Computed values

Crystal  Space group  Case  Theory  Remark  Result
Ga2InN3  R3  +0.8% uniaxial strain along [0001]  PBEsol  -  harmonic average of the effective mass of holes over crystal directions 0.271 m₀; strain energy Es 0.656 meV/atom; uniaxial stress (+ tensile, − compressive) 2.186 GPa
Na1 Nb1 O6 W1  R3, No. 146  -  PBE  doubtful  harmonic average of the effective mass of holes over crystal directions 2.130 m₀
In2Al3P3As2  R3m  -  RPBE  -  harmonic average of the effective mass of holes over crystal directions 0.227 m₀
moganite (silica)  -  -  r2SCAN  -  harmonic average of the effective mass of holes over crystal directions 3.081 m₀
Mg5 O7 Zn2  C2/m, No. 12  +3% biaxial (100) strain at constant perpendicular cell length  PBE  doubtful  harmonic average of the effective mass of holes over crystal directions 1.459 m₀
Al4 N6 Sc1 Y1  Cm, No. 8  -  r2SCAN  -  harmonic average of the effective mass of holes over crystal directions 0.506 m₀
ordered W0.25Mo0.75Se2  Imm2, No. 44  (010) biaxial strain, ε = +1.6%  GFN1-xTB (tight binding)  doubtful  harmonic average of the effective mass of holes over crystal directions 1.629 m₀
Hg1 Pb4 Se6 Sn1  P-3m1, No. 164  -  PBE  doubtful: the gap is so narrow that the bands may be inverted  harmonic average of the effective mass of holes over crystal directions 0.249 m₀
ordered In0.25Ga0.75Se  P3m1, No. 156  -1.5% biaxial (0001) strain at constant perpendicular cell length  r2SCAN  -  harmonic average of the effective mass of holes over crystal directions 0.272 m₀
Ba1 Hf1 O6 Sn1 Sr1  Pmmm, No. 47  -  LDA  doubtful  harmonic average of the effective mass of holes over crystal directions 1.129 m₀
ordered Sn0.75Ge0.25O2  Pmmm, No. 47  -  r2SCAN+rVV10  -  harmonic average of the effective mass of holes over crystal directions 1.562 m₀
Be2TeS  P-4m2  -  LDA  -  harmonic average of the effective mass of holes over crystal directions 0.329 m₀
Al1 La2 Lu1 O6  Pm, No. 6  -  PBE  -  harmonic average of the effective mass of holes over crystal directions 2.696 m₀
alpha-sodium hydroxide  Cmcm, No. 63  (001) biaxial strain, ε = +1.5%  PBEsol  doubtful  harmonic average of the effective mass of holes over crystal directions 1.317 m₀
In2GaAlO6  P-6m2  -  r2SCAN  -  harmonic average of the effective mass of holes over crystal directions 1.892 m₀
Al1 Ga3 In2 N6  Cm, No. 8  (001) biaxial strain, ε = -3%  PBEsol  -  harmonic average of the effective mass of holes over crystal directions 0.355 m₀; strain energy Es 22.01 meV/atom; ⟨σ∥⟩ (tension positive) -9.616 GPa